Within LAK on r2SCAN geometries, the nearest metal to an H on metal at an O vacancy holding one H (charge +1) in reduced-density amorphous InGaZnO4 (ρ = 5.53 g cm⁻³) (remark: such values missed their lab check, which had only other elements; a learned potential made the glass; some sites aren't minima in HSE06; some sites include a lasting rearrangement of the glass) is found to have a mean absolute ¹¹⁵In NQCC (C_Q) for 6 sites occupied by In of 240 MHz, a smallest absolute ¹¹⁵In quadrupole coupling constant C_Q among 6 sites where the atom is In of 178 MHz, a largest absolute ¹¹⁵In quadrupole coupling constant C_Q among 6 sites where the atom is In of 314 MHz and a standard deviation (1σ) of the magnitude of the ¹¹⁵In quadrupolar coupling constant C_Q over 6 In sites of 53 MHz.
Within r2SCAN+rVV10, one CO2 molecule in amorphous SiO2 of low density (at one cell's bottleneck, in a ring of 9 Si and 9 O atoms, centred 2.81 Å from the nearest atom of the undisturbed glass, closest contact O to O 2.72 Å, at the transition state) (remark: the glass is a bond-switching model) is found to have a largest harmonic wavenumber of the guest species with the host immobilized of 2410 cm⁻¹, a rigid-host harmonic frequency ω of guest mode 2 (in descending order of frequency) of 1350 cm⁻¹, a 3rd highest harmonic frequency of the guest (host atoms fixed) of 640 cm⁻¹, a 4th highest guest harmonic frequency in the frozen-host approximation of 640 cm⁻¹, a 5th highest guest harmonic frequency in the frozen-host approximation of 200 cm⁻¹ and a 6th highest guest harmonic frequency in the frozen-host approximation of 90 cm⁻¹.